Simulation summary

## orthorhombic GeNaS₄Sc in Pnma, anion: S
r2SCAN+rVV10 results
hydrolysis reaction energy ΔE for H₂S generation: -0.57 eV per H₂O